Calculated properties

compound, space group, system, functional, remark, result
orthorhombic RuNi₂Si₆(001) surface, Immm, film thickness 11.7 Å, DFT-PBE, -, work function 4.92 eV
trigonal SrZn₂Sb₂, P-3m1, "neutral vacant Sb site (VSb), 30-atom simulation cell", DFT-PBEsol, -, mean outward shift of the defect site's first shell of neighbours -0.386 Å; largest shift of a host atom 1.054 Å
cubic TiNbCo₄, F-43m, "substitutional Al impurity at the Co site (AlCo), 1 of 16 replaced", DFT-PBE, -, lattice constant a 6.712 Å; mean distance from the doped site to its 6 nearest neighbours 2.388 Å; change in volume per atom 0.995 %
Ti2Mo2C3, R3m, "neutral C vacancy (site 2 of 3), 28-atom cell", LAK, -, density of states within about 0.4 eV of the Fermi level 0.499 states/eV per atom
orthorhombic TiW(010) surface, Cmmm, film thickness 9.1 Å, PBE+rVV10L, -, density of states within about 0.2 eV of the Fermi level 1.485 states/eV per atom
Ga3Al2P5, R3m, "(11-20) surface, 5.8 Å film", WC, -, electron affinity 4.96 eV
monoclinic CdTaVO₆, Cm, -, DFT-PBEsol, -, mean distance from V to its 4 nearest neighbours 1.800 Å; mean distance from Ta to its 4 nearest neighbours 1.896 Å
α-SnO, P4/nmm, "neutral Sn vacancy, under -0.75% of biaxial strain in the (001) plane, 32-atom cell, O-rich", MACE-MPA-0 (machine-learned potential), doubtful: it includes the strain energy of another functional's geometry, formation energy -1.22 eV